Simulation summary

| formula | system | theory | remark | harmonic wavenumber (intensity-weighted mean) [cm-1] |
|---|---|---|---|---|
| amorphous SiO2 with 4.1 OH/nm² | band of the antisymmetric C-H stretch of CH2 bonded to C and N (2 modes per cell) at the reacting site after the step O-H* + SiMe3(NEt2) → O-SiMe2(NEt2)* + CH4, 1.5 nm² cell | PBEsol | such values missed their lab check in r2SCAN+rVV10; one small patch, and a learned potential made the glass; the product may have lower forms | 2983 |